At the r²SCAN level, an O atom (bonded to 1 In and 3 Zn at 1.93 to 2.17 Å) in a-InGaZnO$_4$ (cooling rate 3 K/ps) (quenched sample no. 8, free of defects) (remark: such values missed their lab check; a learned potential made the glass) shows a ¹⁷O quadrupolar coupling constant C_Q of -1.77 MHz and a quadrupolar asymmetry parameter η$_Q$ of 0.18.
At the transition-state theory on rev-vdW-DF2//r2SCAN+rVV10 level, the reaction [C5H4N]* + Ru(dmbd)(CO)3 → [C5H4N]Ru(dmbd)(CO)2* + CO (Ru(dmbd)(CO)3 = tricarbonyl(2,3-dimethylbutadiene)ruthenium) at a full inhibitor layer of pyridine (bound by pyridine → C5H4N* + ½ H2; 4.7 per nm²), less one molecule per cell, on bare Cu(111) slab (surface cell area 1.48 nm², p = 10 Pa) (remark: not checked against measurements; from a constrained structure, not a true saddle; the final products' energy is unknown; with estimated vibrations) shows a log10 of the site-normalised net rate (s⁻¹) at 150 °C, parallel reactions not considered of -42.3, a log10 of the site-normalised net rate (s⁻¹) at 250 °C, parallel reactions not considered of -34.9 and a log10 of the site-normalised net rate (s⁻¹) at 350 °C, parallel reactions not considered of -29.8.